Simulation summary

- Cl-terminated Si(100)-(2×1) (one Cl per dimer atom), etch step (*Si)2(*SiCl)SiCl + HF(g) → (*Si)2(*SiCl)SiF + HCl(g) (HF replacing Cl), simulation box with 1.18 nm² in-plane area: transition-state theory on HSE06-D3(BJ)//r2SCAN+rVV10 with a CCSD(T) cluster correction (remark: r2SCAN+rVV10 missed its lab check on barriers) log10 of the reaction rate per free site in s⁻¹ from the gas phase at 1 Torr and 25 °C -17.3, log10 of the reaction rate per free site in s⁻¹ from the gas phase at 1 Torr and 250 °C -8.6, log10 of the reaction rate per free site in s⁻¹ from the gas phase at 1 Torr and 600 °C -3.9, log10 of the rate constant in s⁻¹ for passage from the adsorbed state through the TS at 25 °C -10.9
- α-cristobalite SiO$_2$(101) surface with a single-silanol density of 4.9 nm⁻², reaction O-SiMe2(NMe2)* + H → O-SiMe2(NMeCH2)* + H2 (hydrogen abstraction by a radical; following O-H* + SiMe2(NMe2)2 → O-SiMe2(NMe2)* + HNMe2; the grafted Si is bonded to one O of the surface), slab model with a 1.63 nm² lateral cell: transition-state theory on ωB97M-V//r2SCAN+rVV10 with a CCSD(T) cluster correction (remark: not checked against measurements) log10 of the reaction rate per free site in s⁻¹ from the gas at 1 Torr and 100 °C 1.5, log10 of the reaction rate per free site in s⁻¹ from the gas at 1 Torr and 200 °C 2.3, log10 of the reaction rate per free site in s⁻¹ from the gas at 1 Torr and 300 °C 2.8, log10 of the reaction rate per free site in s⁻¹ from the gas at 1 Torr and 400 °C 3.2